Calculations on Cu2BeSnSe4 [I-4] with Boltzmann equation in r2SCAN+rVV10 yield a share of the lattice thermal conductivity that is tunnelling between modes at 300 K by the Boltzmann equation in r2SCAN of 1.43 %, a ratio of the best direction's lattice thermal conductivity to the worst's at 300 K by the Boltzmann equation in r2SCAN of 1.01, a lattice thermal conductivity in its worst direction at 300 K by the Boltzmann equation in r2SCAN of 6.49 W/(m K), a mean width of the phonons, as a share of their frequency, at 300 K by the Boltzmann equation in r2SCAN of 1.53 %, a mean lattice thermal conductivity at 300 K by the Boltzmann equation in r2SCAN of 6.53 W/(m K) and a mean lattice thermal conductivity in r2SCAN with dispersion forces at 300 K in grains of 20 nm of 1.55 W/(m K).
With DFT-HSE06, we obtain for monoclinic ferric sulfate (remark: the magnetic order is undecided) a net magnetic moment of 0.00 μB per atom.
With r2SCAN+rVV10, we obtain for LaPrS3 [Pnma] a volume of 24.6 Å³ per atom.
With Boltzmann equation in r2SCAN, we obtain for TmOF [P2<sub>1</sub>/c] a share of the lattice thermal conductivity that is tunnelling between modes at 300 K by the Boltzmann equation in r2SCAN of 3.43 %, a ratio of the best direction's lattice thermal conductivity to the worst's at 300 K by the Boltzmann equation in r2SCAN of 1.65, a lattice thermal conductivity in its worst direction at 300 K by the Boltzmann equation in r2SCAN of 6.17 W/(m K), a mean width of the phonons, as a share of their frequency, at 300 K by the Boltzmann equation in r2SCAN of 1.80 % and a mean lattice thermal conductivity in r2SCAN at 300 K of 8.2 W/(m K).
With r2SCAN+U, we obtain for CuV<sub>4</sub>O<sub>11</sub> [Cm] a volume of 11.5 Å³ per atom.
Calculations on Sc<sub>2</sub>OSe<sub>2</sub> [P2<sub>1</sub>/c] (temperature: 300) with DFT-r2SCAN yield a lattice thermal conductivity in its best direction at 300 K by the Boltzmann equation in r2SCAN of 3.67 W/(m K), a mean lattice thermal conductivity with one isotope of each element at 300 K by the Boltzmann equation in r2SCAN of 3.39 W/(m K), a share of the heat-carrying phonons' scattering that is by four-phonon collisions at 300 K by the Boltzmann equation in r2SCAN of 5.6 %, a free path beyond which half of the heat is carried at 300 K by the Boltzmann equation in r2SCAN of 35.7 nm, a lattice thermal conductivity along a at 300 K by the Boltzmann equation in r2SCAN of 3.06 W/(m K) and a lattice thermal conductivity along b at 300 K by the Boltzmann equation in r2SCAN of 3.33 W/(m K).
Calculations on Sc<sub>3</sub>Se<sub>4</sub> [Cmmm] with DFT-r2SCAN yield a volume of 22.8 Å³ per atom.
Calculations on CdGe<sub>2</sub>O<sub>5</sub> [P-1] with Boltzmann equation in r2SCAN yield a share of the lattice thermal conductivity that is tunnelling between modes at 300 K by the Boltzmann equation in r2SCAN of 12.12 %, a ratio of the best direction's lattice thermal conductivity to the worst's at 300 K by the Boltzmann equation in r2SCAN of 1.51, a lattice thermal conductivity in r2SCAN at 300 K in the worst direction of 3.24 W/(m K), a mean width of the phonons, as a share of their frequency, at 300 K by the Boltzmann equation in r2SCAN of 2.33 % and a mean lattice thermal conductivity at 300 K by the Boltzmann equation in r2SCAN of 3.98 W/(m K).
With DFT-r2SCAN, we obtain for Pb2GeO4 [P42/mbc] (remark: without LO-TO splitting) a highest zone-center phonon frequency of 663 cm⁻¹.
With r2SCAN+rVV10, we obtain for CaBi<sub>2</sub>Te<sub>4</sub> [R-3m] a density of 6.67 g/cm³, an energy above competing phases of 23 meV/atom and a cohesive energy of 3.19 eV/atom.
With DFT-HSE06, we obtain for chalcopyrite CuBSe<sub>2</sub> (temperature: 300) a lattice thermal conductivity along c at 300 K by the Boltzmann equation in HSE06 of 6.98 W/(m K).
With DFT-r2SCAN, we obtain for the BiAl(BO3)2(001) surface [#5] a surface energy of 0.93 J/m².
With DFT-r2SCAN, we obtain for the Sc<sub>5</sub>N<sub>4</sub> (0001) surface [R-3m] a surface energy of 1.71 J/m².
With r2SCAN+U, we obtain for Ca<sub>2</sub>MnTiO<sub>6</sub> [P2<sub>1</sub>/c] a free path beyond which half of the heat is carried at 300 K by the Boltzmann equation in r2SCAN+U of 30.1 nm and a share of the heat-carrying phonons' scattering that is by four-phonon collisions at 300 K by the Boltzmann equation in r2SCAN+U of 7.3 %.
With DFT-HSE06, we obtain for MgBe<sub>2</sub>Te<sub>3</sub> [Cc] a calculated least direct gap of 3.10 eV.
Calculations on TiGeSb [P4/nmm] with the Boltzmann equation for a metal (on r2SCAN's electron-phonon coupling, with PBEsol's spin-orbit correction) yield a mean free path of electrons at 300 K in r2SCAN, with any correction for spin-orbit coupling of 7.2 nm, a phonon-limited resistivity at 300 K in r2SCAN, with any correction for spin-orbit coupling of 26.59 μΩ cm, a resistivity at 300 K of a square wire 8 nm wide in r2SCAN, with any correction for spin-orbit coupling of 39.0 μΩ cm, a Drude lifetime of the electrons at 300 K in r2SCAN, with any correction for spin-orbit coupling of 11.7 fs, a ratio of the highest to the lowest resistivity by direction of 3.75 and a phonon-limited resistivity at 300 K along the best direction of 20.09 μΩ cm.
Calculations on BaZnOSe [P63mc] with DFT-HSE06 yield a calculated band gap of 3.07 eV.
With DD-RSH-CAM with spin-orbit coupling, we obtain for Cu<sub>2</sub>AlBSe<sub>4</sub> [I-4] a calculated band gap of 2.99 eV.
Calculations on Pr<sub>4</sub>SiTe<sub>3</sub> [I4/mmm] with r2SCAN+rVV10 yield a density of 6.36 g/cm³, an energy above competing phases of 31 meV/atom and a states at Fermi level of 0.38 per eV per atom.
With r2SCAN+rVV10, we obtain for the (110) surface of Ag3CuCl4 [Pmn21] a surface energy of 0.19 J/m².
Calculations on TiSn<sub>4</sub>O<sub>10</sub> [P-1] with TASK yield a calculated excess of the least direct gap over the band gap in TASK of 0.21 eV.
With r2SCAN+rVV10, we obtain for the Sc<sub>3</sub>HfO (001) surface [P4/mmm] a surface energy of 1.47 J/m².
Calculations on Ag<sub>3</sub>Al<sub>5</sub> [R3m] with DFT-r2SCAN yield a bulk modulus of 100 GPa.
With r2SCANh, we obtain for Al2SiSe [I-42d] a calculated least direct gap of 2.10 eV, a calculated band gap with spin-orbit coupling of 1.88 eV, a density of 2.87 g/cm³ and an energy above competing phases of 68 meV/atom.
With DFT-r2SCAN, we obtain for BaGd<sub>2</sub>S<sub>4</sub> [Pnma] a free path beyond which half of the heat is carried at 300 K by the Boltzmann equation in r2SCAN of 36.0 nm and a share of the heat-carrying phonons' scattering that is by four-phonon collisions at 300 K by the Boltzmann equation in r2SCAN of 4.9 %.
With DFT-r2SCAN, we obtain for the Mg<sub>4</sub>In<sub>5</sub>Al (210) surface [P4/m] a surface energy of 0.59 J/m².
With the Bethe-Salpeter equation for an X-ray absorption spectrum (on r2SCAN's bands), we obtain for LiDyOSe [P4/nmm] a cross-section at the first peak of the O K edge by the Bethe-Salpeter equation of 1.77 Mb.
Calculations on B<sub>4</sub>C (boron carbide) [Cm] with DFT-HSE06 yield a calculated band gap of 3.79 eV. Measurements on B4C (rhombohedral, R-3m) find a band gap of 2.1 eV (298 K, listed as direct).
Calculations on Hf<sub>4</sub>NiP [P4/mcc] with G0W0 from r2SCAN yield a lifetime of electrons at 2 eV by G0W0 of 4.9 fs, an inelastic mean free path of electrons at 2 eV by G0W0 of 1.8 nm, an inelastic mean free path of electrons at 5 eV by G0W0 of 0.5 nm, a lifetime of holes at 2 eV by G0W0 of 4.3 fs and an inelastic mean free path of holes at 2 eV by G0W0 of 0.7 nm.
Calculations on Ga2MoO6 [P42/mnm] with DFT-r2SCAN yield a lattice thermal conductivity in its best direction at 300 K by the Boltzmann equation in r2SCAN of 4.89 W/(m K).
Calculations on Cd<sub>2</sub>TeS [R3m] with HSE06+D3 yield a formation energy of -0.56 eV per atom.
With DFT-HSE06, we obtain for Nd<sub>2</sub>Pd<sub>2</sub>O<sub>5</sub> [P4<sub>2</sub>/m] (remark: 4f moments left out) a net magnetic moment of 0.00 μB per atom.